Measurements on Ti (P63/mmc) find a bulk modulus of 105.1 GPa (300 K). According to EAM (force field), face-centered cubic Ti has an incompressibility of 98 GPa.